Computed values

[LDA] bilayer HfSe2 (antiparallel, midway between AbC AcB and AbC BaC), layers pressed together at 8 GPa, registry given from bottom to top, anions as capital letters (remark: not checked against measurements): relative stacking energy (enthalpy) with AbC AcB set to zero = 56.95 meV per unit cell, perpendicular distance between facing atomic planes of neighbouring layers = 2.580 angstrom